Q: What does r2SCAN give for Cu2Ga3Y2 (No. 12)?
A: The principal EFG component V_zz at the Y site is 2.17 ×10²¹ V/m², the quadrupole asymmetry parameter for yttrium is 0.60, the principal EFG component V_zz at the Cu site is 2.71 ×10²¹ V/m², the quadrupole asymmetry parameter for copper is 0.99, the absolute value of the nuclear quadrupole coupling constant of copper is 14.4 MHz and the position of the highest-frequency peak in the copper NQR spectrum is 8.29 MHz.

Task: estimate the r2SCAN result for NbCo2Ir (P4/mmm).
Answer: Nb atomic magnetic moment μ(Nb) -0.30 Bohr magnetons, Co atomic magnetic moment μ(Co) 1.08 Bohr magnetons and Ir atomic magnetic moment μ(Ir) 0.08 Bohr magnetons

Q: What does r2SCAN+rVV10 give for Tl2SrPuS4 (P2/m)?
A: The average electron effective mass is 5.50 m_0.

Q: What does r2SCAN give for Sc2Zr3Zn2 (R3m)?
A: The Sc 3d orbital occupancy per atom is 1.9, the centroid of the occupied Sc 3d PDOS (E_F = 0) is -1.44 eV, the Zr 4d orbital occupancy per atom is 3.3, the centroid of the occupied Zr 4d PDOS (E_F = 0) is -1.60 eV, the Zn 3d orbital occupancy per atom is 9.9 and the centroid of the occupied Zn 3d PDOS (E_F = 0) is -7.26 eV.

Q: What does r2SCAN give for RbMoO2F3 (Imma)?
A: The F 2p orbital occupancy per atom is 5.6 and the barycentre of the filled part of the F 2p band referenced to the valence band edge E_v is -2.96 eV.

Task: estimate the r2SCAN result for Al3Co2NiZr3 (No. 189).
Answer: shortest Ni–Al distance 2.42 angstrom, shortest Co–Al distance 2.66 angstrom and shortest Zr–Co distance 2.70 angstrom

Task: estimate the r2SCAN result for theta-alumina.
Answer: m*_DOS (electrons) 0.40 m_0, conduction band effective density of states N_c at 300 K 6.3e+18 cm^-3, energy difference between the first and second conduction bands 2.56 eV, m_h* 3.2 m_0, density of states effective mass of holes 4.2 m_0 and N_V (300 K) 2.1e+20 cm^-3

Task: estimate the r2SCAN result for MgGeTeO6 (P-31c).
Answer: principal EFG component V_zz at the Mg site -0.116 ×10²¹ V/m², quadrupole asymmetry parameter for magnesium 0.00, absolute value of the nuclear quadrupole coupling constant of magnesium 0.558 MHz, position of the highest-frequency peak in the magnesium NQR spectrum 0.167 MHz, principal EFG component V_zz at the Ge site 2.17 ×10²¹ V/m² and quadrupole asymmetry parameter for germanium 0.00